DFT results

[HSE] Ba2Au3Sn4As [P-4m2]: D(E) averaged from about 0.2 eV below to about 0.2 eV above EF = 0.352 states/eV per atom
[GGA-PBEsol] YNi2Mg3 [P6/mmm]: D(E) averaged from about 0.2 eV below to about 0.2 eV above EF = 0.607 states/eV per atom
[GGA-PBEsol] Ti4InCN2 [P-6m2], lattice fixed to that of Ti4AlCN2: D(E) averaged from about 0.2 eV below to about 0.2 eV above EF = 0.431 states/eV per atom
[GGA-PBEsol] MgCrCo2B4 [Pmmm]: D(E) averaged from about 0.2 eV below to about 0.2 eV above EF = 0.503 states/eV per atom, G_VRH = 116.0 GPa, E_VRH = 289.8 GPa, Poisson's ratio (Hill) = 0.249, longitudinal sound speed in the polycrystalline material = 7.884 km s⁻¹, polycrystalline shear wave velocity = 4.560 km s⁻¹